Computed values

When Sr₃Co₂O₇ (strontium cobalt oxide) (space group I4/mmm, no. 139) is calculated with r2SCAN+U, the electrons per atom (filled shells, Co 3d) is 6.7, the band centre from the Fermi level (filled shells, Co 3d) is -5.18 eV, the electrons per atom (filled shells, O 2p) is 5.1 and the band centre from the Fermi level (filled shells, O 2p) is -2.40 eV.
We ran r2SCAN+SOC on SrCdBiF (space group P4/nmm) and found that its valence spin splitting is 0.00 meV, its valence spin splitting coefficient α is 0.00 eV Å, its conduction spin splitting is 0.00 meV and its conduction spin splitting coefficient α is 0.00 eV Å.
When K₂NaH₂IO₆·4H₂O (space group P1̄, no. 2) is calculated with r2SCAN+rVV10, the field gradient Vzz (Na) is -0.40 ×10²¹ V/m², the field gradient's asymmetry (Na) is 0.69, the quadrupole coupling size (Na) is 0.993 MHz, the highest NQR line (Na) is 0.535 MHz, the field gradient Vzz (I) is 8.31 ×10²¹ V/m² and the field gradient's asymmetry (I) is 0.95.
When K₃Na₃CoBr₈ (potassium sodium cobalt bromide) (space group R3̄m, no. 166) is calculated with r2SCAN+U+rVV10, the distance to the next valence band of its spin is 0.01 eV.
We ran r2SCAN on LaRhIn (space group C2/m) and found that its interband ε2 (3 eV) is 11 and its interband ε2 (5 eV) is 8.7.
When the 119Sn Mössbauer parameters of KLi₂SnF₈ (potassium lithium tin fluoride) (space group P1̄, no. 2) is calculated with r2SCAN, the isomer shift against CaSnO3 or SnO2 (Sn) is -0.30 mm/s, the quadrupole splitting (Sn) is 0.29 mm/s, the field gradient Vzz (Sn) is -3.27 ×10²¹ V/m² and the field gradient's asymmetry (Sn) is 0.59.
We ran r2SCAN on SrAcON (space group P4/mmm, no. 123) and found that its hole mass (in the ab plane) is 0.44 m_e and its hole mass (along c) is 1.9 m_e.
When NH₄CaCl₃ (space group Pmc2₁, no. 26) is calculated with r2SCAN, the gap slope with pressure is 95.5 meV/GPa, the calculated gap slope with log volume is -2.62 eV, the calculated least direct gap slope with log volume is -2.62 eV and the hydrostatic bulk modulus is 27.5 GPa.
We ran r2SCAN+rVV10 on RaHBr (space group P4/nmm, no. 129) and found that its mean Bader charge (Ra) is 1.53 e, its mean Bader charge (H) is -0.72 e and its mean Bader charge (Br) is -0.81 e.
When Mn₂PdN (manganese palladium nitride) (space group R3̄m, no. 166) is calculated with r2SCAN, the states at the Fermi level is 0.28 per eV per atom.
We ran r2SCAN+rVV10 on BaPaAs₂ (barium protactinium arsenide) (space group R3̄m, no. 166) and found that its calculated band gap is 0.0 eV.
We ran r2SCAN+rVV10 on Fr2TlTaO4 (space group Imm2) and found that its formation energy is -2.2 eV/atom.
When Ag₆AmF₁₂ (silver americium fluoride) (space group P1̄, no. 2) is calculated with r2SCAN, the nearest neighbours (Ag–F) is 2.11 Å and the nearest neighbours (Am–F) is 2.11 Å.
We ran r2SCAN+rVV10 on C₁₇H₁₂Br₂N₄O₂S (space group P1̄, no. 2) and found that its nearest neighbours (C–S) is 1.72 Å and its nearest neighbours (C–Br) is 1.89 Å.
We ran r2SCAN+SOC on spinel sodium tungstate and found that its valence spin splitting is 0.00 meV, its valence spin splitting coefficient α is 0.00 eV Å, its conduction spin splitting is 0.00 meV and its conduction spin splitting coefficient α is 0.00 eV Å.
We ran r2SCAN on KAgIrF₆ (potassium silver iridium fluoride) (space group P312, no. 149) and found that its calculated band gap is 0.5 eV.